DFT results

PBEsol gives Pt incorporated on the Ni sublattice in tetragonal Cr2NiO4 (space group I41/amd) (site fraction 1/4) (remark: doubtful) a density of electronic states g(E) within roughly 0.4 eV on either side of the Fermi level of 0.851 states/eV per atom, a near-E_F spin polarization of 8.32 % and a net spin magnetisation per cell of 24.76 μ_B.
r2SCAN+D3(BJ) predicts that Pb substituting for Sn (site 1 of 2) in HfZrSn2Se8 (space group P3m1) (1 in 6) has a lattice parameter a of 3.807 Å, a c of 24.84 Å, an average of the 6 shortest interatomic distances from the doping site of 2.788 Å and a per-atom volume change ΔV/V_0 of 0.509 %.
r2SCAN gives Pt incorporated on the Ti sublattice in Cu3Au-type Ir3Ti (site fraction 1/8) a density of electronic states g(E) within roughly 0.4 eV on either side of the Fermi level of 0.709 states/eV per atom.
r2SCAN+SOC gives AlTi3C2 MAX phase a density of electronic states g(E) within roughly 0.4 eV on either side of the Fermi level of 0.297 states/eV per atom.
HSE06 predicts that Mg3Y2Co2 (space group P2/m) has a density of electronic states g(E) within roughly 0.4 eV on either side of the Fermi level of 0.369 states/eV per atom.
r2SCAN predicts that a neutral Mo vacancy in Ti3WMo2B4 (space group Amm2) (30-atom cell, from the pure elements) has a formation enthalpy of 4.68 eV.
LDA gives Sc substituting for Zn in ZnAl2O4 spinel (space group Fd-3m) (1 in 8) (remark: doubtful: it includes the strain energy of another functional's geometry) a substitution energy E_sub of -1.29 eV.
r2SCAN+D3(BJ)-ATM predicts that monoclinic In2Zn4Zr3 (space group C2/m) has a ΔH_f of -0.37 eV atom⁻¹.
r2SCAN predicts that tetragonal Ir4Mn (space group I4/m) (remark: not the ground state) has a volume per atom of 14.1 Å3/atom.
r2SCAN gives the neutral In vacancy (site 1 of 4) in monoclinic Al3In4As6Sb (space group Cm) (supercell of 42 atoms) an average outward displacement of the defect's nearest neighbors of -0.246 Å and a largest displacement of a host atom of 0.305 Å.
HSE06+D3(BJ) gives monoclinic Pt2Sn2S5Se3 (space group Pm) a theoretical largest eigenvalue gap in the neighborhood of the Fermi level of 1.331 eV and a theoretical HOMO-LUMO energy gap ΔE_HL of 1.331 eV.
r2SCAN gives the neutral O vacancy (site 1 of 4) in beta-HgB4O7 (supercell of 48 atoms) an average outward displacement of the defect's nearest neighbors of 0.527 Å and a largest displacement of a host atom of 0.536 Å.
PET-OMat-S (machine-learned potential) gives Sc2RuNi (space group P4/mmm) a frequency of the lowest Γ-point optical mode (negative values denote imaginary frequencies) of 139.5 cm⁻¹.
PBEsol predicts that Pd4Pt2Ge3 (space group Amm2) has a shear sound speed (polycrystalline) of 1.964 km s⁻¹ and a θ_D from elastic constants of 268.0 K.
r2SCAN gives Cr incorporated on the Ti sublattice in rhombohedral TiBaO3 (Cr doping level: 25%) (remark: doubtful) a largest on-site spin moment of 1.684 μ_B.
PBEsol predicts that orthorhombic CdMgCs2SbAs (space group I212121) has a bulk elastic modulus of 19 GPa.
HSE06 gives cubic SnPdRhHf (space group F-43m) (remark: doubtful: it includes the strain energy of another functional's geometry) a ΔH_f of -0.91 eV atom⁻¹.
r2SCAN predicts that monoclinic LuHOSe (space group P21/m) has a ΔH_f of -2.13 eV atom⁻¹.
MS-B86bl predicts that Bi incorporated on the Ge sublattice (next to 1 Ge and 3 Sn) in monoclinic Sn5Ge5Si2 (space group Pm) (site fraction 1/10) (remark: doubtful: it includes the strain energy of another functional's geometry) has a substitution energy E_sub of 0.74 eV.
EAM (force field) predicts that tetragonal Cu3PdPt2 (space group P4/mmm) has a volume per atom of 13.0 Å3/atom.
r2SCAN gives Bi incorporated on the W sublattice (site 3 of 3) in tetragonal W3HfN2 (space group P4mm) (Bi doping level: 8.33%) a density of electronic states g(E) within roughly 0.4 eV on either side of the Fermi level of 0.293 states/eV per atom.
PBEsol gives P incorporated on the Te sublattice in a sheet of MoSeTe (site fraction 1/12) (remark: doubtful) a valence band maximum below the vacuum level of 5.00 eV.
PBEsol predicts that the (100) surface of CaPd2Sn (space group Pna21) (11.2 Å film) has a density of electronic states g(E) within roughly 0.2 eV on either side of the Fermi level of 0.571 states/eV per atom.
r2SCAN+D3(BJ) predicts that the (010) surface of Sc4CP2 (space group Pbam) (15.5 Å film) has a vacuum work function of 2.78 eV.
vdW-DF3-opt2 predicts that trigonal Nb4TeS7 (space group P3m1) (remark: doubtful: it includes the strain energy of another functional's geometry) has a ΔH_f of -1.09 eV atom⁻¹.
r2SCAN predicts that orthorhombic Cd2Pd3Ag3 (space group Fmmm) has a ρ of 10.71 g/cc, an avg. NN distance r_NN of 2.821 Å, a lattice parameter a of 7.756 Å, a b of 8.198 Å, a c of 8.467 Å and an Ag–neighbour distance averaged over the 12 closest atoms of 2.879 Å.
HSE06 gives a rhombohedral ZrBaO3(10-10) slab (space group R-3c) (6.8 Å thick film) a theoretical smallest direct gap of 5.224 eV. Experiment gives bulk ZrBaO3 (cubic perovskite, Pm-3m) a smallest direct gap of 5.3 eV (Gamma-Gamma).
PET-OMat-S (machine-learned potential) predicts that tetragonal MoHf2Si2 (space group P4/mbm) has a volume per atom of 16.7 Å3/atom.
PBEsol predicts that a (010)-oriented film of NiPt3W (thickness ≈ 14 Å, indices referred to the ordered cell, Au substituted for the outermost Pt) has an avg. NN distance r_NN of 2.655 Å, an out-of-plane distance between the outermost atoms of 12.50 Å and a nearest-neighbour separation between a substitutional atom and the host film of 2.738 Å.
r2SCAN gives a (100)-oriented film of CrNa3O4 (roughly 10 angstroms thick, using the ordered phase's crystallographic axes) a density of electronic states g(E) within roughly 0.2 eV on either side of the Fermi level of 0.378 states/eV per atom, a near-E_F spin polarization of 100 % and a largest on-site spin moment of 1.319 μ_B.
MS0 predicts that tetragonal ThNAt (space group P4/nmm) has a directionally averaged hole effective mass (harmonic mean) of 0.427 m₀.
PBEsol predicts that tetragonal Sc2MgSi2 (space group P4/mbm) has a R at 589 nm of 52.66 %, an index of refraction n for 589 nm light of 3.139, an imaginary part of the refractive index at 589 nm of 3.064, an index of refraction n for 193 nm light of 1.348 and an imaginary part of the refractive index at 193 nm of 2.343.